r²SCAN predicts that FeCoPd₆ in P4/mmm has a largest site-resolved magnetic moment of 3.56 μ_B, a Js of 0.77 T, an absolute value of the spin polarization at EF of 57 % and an E(lowest non-FM order) − E(FM) of 5 meV per magnetic atom.

r²SCAN gives Co₁₃Ni₂ in P1̄ a largest site-resolved magnetic moment of 2.06 μ_B, a Js of 1.88 T, an absolute value of the spin polarization at EF of 70 % and an E(lowest non-FM order) − E(FM) of 68 meV per magnetic atom.

r²SCAN predicts that Fe₂Co₂Al in R3̄m has a largest site-resolved magnetic moment of 2.84 μ_B, a Js of 1.71 T, an absolute value of the spin polarization at EF of 24 % and an E(lowest non-FM order) − E(FM) of 177 meV per magnetic atom.

r2SCAN+rVV10 predicts that Li2NiOF2 in I4/mmm has a largest site-resolved magnetic moment of 1.60 μ_B, a Js of 0.00 T and an E(lowest non-FM order) − E(FM) of -134 meV per magnetic atom.

r²SCAN gives Sc₂VAl₃ in R3̄m a largest site-resolved magnetic moment of 2.13 μ_B, a Js of 0.00 T, an absolute value of the spin polarization at EF of 0.00 % and an E(lowest non-FM order) − E(FM) of -164 meV per magnetic atom.

r²SCAN gives Ti₅Co₆Cu in P3̄m1 a largest site-resolved magnetic moment of 1.30 μ_B, a Js of 0.25 T, an absolute value of the spin polarization at EF of 60 % and an E(lowest non-FM order) − E(FM) of 32 meV per magnetic atom.

r2SCAN+rVV10 predicts that PdIn₇Se₂₀ in P1 has a largest site-resolved magnetic moment of 0.32 μ_B, a Js of 0.00 T and an E(lowest non-FM order) − E(FM) of -5 meV per magnetic atom.

r²SCAN predicts that Co3Ru4 in R-3m (remark: the magnetic order is undecided) has a largest site-resolved magnetic moment of 1.97 μ_B, a Js of 0.16 T, an absolute value of the spin polarization at EF of 7 % and an E(lowest non-FM order) − E(FM) of -36 meV per magnetic atom.

r²SCAN predicts that MnNi₃Ga in C2/m has a largest site-resolved magnetic moment of 3.55 μ_B, a Js of 0.99 T, an absolute value of the spin polarization at EF of 23 % and an E(lowest non-FM order) − E(FM) of 22 meV per magnetic atom.

r2SCAN+rVV10 gives Ag₁₆Zn₈FeSn₇Te₈S₂₄ in Cm (remark: the magnetic order is undecided) a largest site-resolved magnetic moment of 3.50 μ_B, a Js of 0.03 T, an absolute value of the spin polarization at EF of 43 % and an E(lowest non-FM order) − E(FM) of 1 meV per magnetic atom.

r²SCAN predicts that Zr6Rh7Al16 in Fm-3m (remark: the magnetic order is undecided) has a largest site-resolved magnetic moment of 0.17 μ_B, a Js of 0.06 T and an absolute value of the spin polarization at EF of 9 %.

r²SCAN predicts that TiV₃N₄ in Pm3̄m has a largest site-resolved magnetic moment of 1.34 μ_B, a Js of 0.00 T, an absolute value of the spin polarization at EF of 0.00 % and an E(lowest non-FM order) − E(FM) of -181 meV per magnetic atom.

r2SCAN+U gives Sr₈Y₃Cu₈CrNb₄O₃₂ in P1 (remark: the magnetic order is undecided) a largest site-resolved magnetic moment of 2.48 μ_B, a Js of 0.05 T and an E(lowest non-FM order) − E(FM) of -132 meV per magnetic atom.

r²SCAN predicts that Cd4MnTe5 in I-4 has a largest site-resolved magnetic moment of 4.40 μ_B, a Js of 0.00 T and an E(lowest non-FM order) − E(FM) of -5 meV per magnetic atom.

r²SCAN predicts that Co₄Al in I4/m has a largest site-resolved magnetic moment of 1.73 μ_B, a Js of 1.34 T, an absolute value of the spin polarization at EF of 51 % and an E(lowest non-FM order) − E(FM) of 100 meV per magnetic atom.

r²SCAN predicts that NbCoAs in Pnma has a largest site-resolved magnetic moment of 0.84 μ_B, a Js of 0.23 T, an absolute value of the spin polarization at EF of 6 % and an E(lowest non-FM order) − E(FM) of 23 meV per magnetic atom.